Computed values

With r²SCAN+D3(BJ)-ATM, we obtain for the (100) TaSr2O4 surface [I4/mmm, no. 139] (t_film = 10.0 Å) a surface energy of 1.18 J m⁻².
With HSE12s, we obtain for the (110) In2Sr3As4 surface [C2/m, no. 12] (t_film = 12.1 Å) a calculated E_g of 1.41 eV.